| compound | space group | system | theory | remark | result | measured |
|---|---|---|---|---|---|---|
| chalcopyrite-ordered Ga2SbAs | - | - | r2SCAN | - | V/N 25.6 A^3/atom | - |
| Na6Al2As3P | Cm | - | r2SCAN+D4 | - | E_form -0.64 eV atom⁻¹ | - |
| CdZn3Se3Te | P3m1 | - | WC | - | V/N 25.0 A^3/atom | - |
| Zr2PdAl3 | R-3m | -1.5% uniaxial strain along [1-100] | PET-OMat-S (machine-learned potential) | - | V/N 17.4 A^3/atom | - |
| TiNb2WP4 | Pmm2 | - | optB86b-vdW | - | density of states within about 0.2 eV of the Fermi energy 0.316 states/eV per atom | - |
| TiNbMoAl | P4mm | +1.8% shear strain between [001] and [110] | r2SCAN+SOC | - | density of states within about 0.2 eV of the Fermi energy 0.473 states/eV per atom; mean Fermi speed 2.890 10⁵ m/s; energy relative to the unstrained structure 1.320 meV atom⁻¹; shear stress 1.358 GPa | - |
| CSi3 | R3m | - | PBEsol | - | calculated VBM–CBM gap 0.00 eV | - |
| silver sulfide | P212121 | - | r2SCAN | - | modulus of rigidity (Hill average) 17.19 GPa; Hill Young's modulus EH 48.20 GPa; Poisson's ratio (Voigt–Reuss–Hill average) 0.402; polycrystalline longitudinal elastic wave velocity vl 3.733 km/s; polycrystalline transverse sound velocity 1.514 km/s; ΘD (elastic) 193.7 K | Ag2S (α, monoclinic, P21/c): Debye temperature = 70 K |
| AgBrCl | P21/m | +1% uniaxial strain along [010] | GFN1-xTB (tight binding) | doubtful: it relaxed to a cell whose proportions differ from the given one's by over 8% | lowest optical phonon frequency at Γ (imaginary shown as negative) 26.60 cm⁻¹ | - |
| SrHfP2 | R-3m | - | MS2 | - | density of states within about 0.2 eV of the Fermi energy 0.115 states/eV per atom | - |
| yttrium dialuminide | P6/mmm | -2% biaxial strain in the (0001) plane | LDA | - | V/N 19.6 A^3/atom | - |
| GaSbSe | Pm | - | r2SCAN+D3(BJ) | - | V/N 29.3 A^3/atom | - |
| SrMgAu5 | I-4m2 | - | OFR2 | doubtful: it includes the strain energy of another functional's geometry | E_form -0.54 eV atom⁻¹ | - |
| YSc5AlN7 | R3m | -3% uniaxial strain along [1-100], other dimensions held | MACE-MPA-0 (machine-learned potential) | - | lowest optical phonon frequency at Γ (imaginary shown as negative) 87.92 cm⁻¹ | - |
| RbYRuH6 | F-43m | - | PBE0 | doubtful: the cell is unstable against strain in DFT | c11 111.7 GPa; c12 33.62 GPa; c44 -36.81 GPa | - |
| H2Hg2O3 | P-3m1 | - | HSE06+D3(BJ) | - | lowest optical phonon frequency at Γ (imaginary shown as negative) -187.9 cm⁻¹ | - |
| SrCa3Te2S2 | Cmmm | -0.75% biaxial strain in the (001) plane | PBEsol | - | total (electronic + ionic) dielectric constant 27.7 | - |
| Li2SnGeS4 | I-42m | - | PET-MAD-S 1.6 (machine-learned potential) | without LO-TO splitting | highest-frequency Γ mode without LO–TO splitting 393 cm⁻¹ | - |
| CsSbO2 | C2/c | - | LDA | - | calculated min. direct gap 2.439 eV | - |
| RbNa2Sc3S6 | Cm | - | r2SCAN | - | E_form -1.98 eV atom⁻¹ | - |
| Mg2Hg2ZnS5 | R3m | -1.5% biaxial strain in the (11-20) plane | PBEsol | - | V/N 22.6 A^3/atom | - |
| germanium selenide | R-3m | - | LDA | - | lowest optical phonon frequency at Γ (imaginary shown as negative) 75.88 cm⁻¹ | - |
| BaZnCu2P2 | P-3m1 | - | LDA | - | E_form -0.49 eV atom⁻¹ | - |
| In2SbBi | I-42d | - | HSE06 | - | E_form -0.15 eV atom⁻¹ | - |